Computed values

PBEsol run on Hf at the Σ7 (321)/[-111] symmetric tilt GB in bcc Mo, one segregated atom for every 0.93 nm² of boundary (remark: only its sign in r2SCAN was checked against measurements) finished: Rice-Wang change in the work of separation per solute atom (negative if embrittling) (solute at its most stable site on either fracture surface) = 0.05 eV